trigonal Ga2Rh2MgSr [#164] by r²SCAN → DOS at the Fermi level 0.35 per eV per atom
cubic Mg24Sr5 [#217] by r²SCAN → DOS at the Fermi level 0.67 per eV per atom
orthorhombic Zr3Hf6N [#36] by r²SCAN → DOS at the Fermi level 0.64 per eV per atom
hexagonal Pt6Pd2LaCaB2 [#191] by r²SCAN → DOS at the Fermi level 0.24 per eV per atom
Zr4TaZn5 [P4/mmm] by r²SCAN → DOS at the Fermi level 0.26 per eV per atom
monoclinic CuIr3Rh4 [#12] by r²SCAN → DOS at the Fermi level 0.76 per eV per atom
SrPt2InGe [P21/m] by r²SCAN → DOS at the Fermi level 0.47 per eV per atom
tetragonal Sn3Pd4Ba2As [#115] by r²SCAN → DOS at the Fermi level 0.49 per eV per atom
MgAu4Zn2Ga [R-3m] by r²SCAN → DOS at the Fermi level 0.24 per eV per atom
rhombohedral Co10Mn4CrSi5 [#166] by r²SCAN → DOS at the Fermi level 0.27 per eV per atom
monoclinic La6Ge2PS3 [#12] by r2SCAN+rVV10 → DOS at the Fermi level 0.22 per eV per atom
hexagonal Pd4BaB [#191] by r²SCAN → DOS at the Fermi level 0.26 per eV per atom
tetragonal GaZn4Pt3Sr2 [#115] by r²SCAN → DOS at the Fermi level 0.41 per eV per atom
hexagonal Rh3HfGe2 [#194] by r²SCAN → DOS at the Fermi level 0.26 per eV per atom
cubic Ru3HfB [#221] by r²SCAN → DOS at the Fermi level 0.40 per eV per atom
CrMnCo2 [I4/mmm] by r²SCAN → DOS at the Fermi level 0.74 per eV per atom
tetragonal Al8AuY2 [#123] by r²SCAN → DOS at the Fermi level 0.36 per eV per atom
cubic RuCo8Se8 [#225] by r²SCAN → DOS at the Fermi level 0.40 per eV per atom
orthorhombic Zn5Ag7Sr [#44] by r²SCAN → DOS at the Fermi level 0.31 per eV per atom
Sc4SiTeSe2 [P2/m] by r²SCAN → DOS at the Fermi level 0.42 per eV per atom
Rb4NaF6 [R-3c] by r²SCAN → DOS at the Fermi level 1.03 per eV per atom
trigonal MoVTaO6 [#163] by r2SCAN+U → DOS at the Fermi level 0.031 per eV per atom
hexagonal Pd3YGe2 [#194] by r²SCAN → DOS at the Fermi level 0.42 per eV per atom
orthorhombic Pd3ZrSi3 [#63] by r²SCAN → DOS at the Fermi level 0.26 per eV per atom
tetragonal Al2MnCr [#99] by r²SCAN → DOS at the Fermi level 0.53 per eV per atom
tetragonal Co7Fe [#123] by r²SCAN → DOS at the Fermi level 0.69 per eV per atom
orthorhombic Nb2MnSrN4 [#63] by r²SCAN → DOS at the Fermi level 0.092 per eV per atom
tetragonal Ga7ZnBa2 [#115] by r²SCAN → DOS at the Fermi level 0.31 per eV per atom
orthorhombic Pt2CoSc3 [#65] by r²SCAN → DOS at the Fermi level 0.42 per eV per atom
orthorhombic Al9Pt2La3 [#71] by r²SCAN → DOS at the Fermi level 0.39 per eV per atom
hexagonal Al2Pd4ZrY [#187] by r²SCAN → DOS at the Fermi level 0.62 per eV per atom
rhombohedral Sc2SbP [#166] by r²SCAN → DOS at the Fermi level 0.18 per eV per atom